First-principles data

ZrTi₂Co (Cmcm)
functional: r2SCAN meta-GGA
heat of formation: -0.16 eV per atom

AuZn₅ (Cm)
functional: r2SCAN meta-GGA
heat of formation: -0.09 eV per atom

C16H12N6O2 (P21/c)
functional: r2SCAN+rVV10
heat of formation: -0.01 eV per atom

Sr₂Pt₄ZnSi₃ (P4̄m2)
functional: r2SCAN meta-GGA
heat of formation: -0.94 eV per atom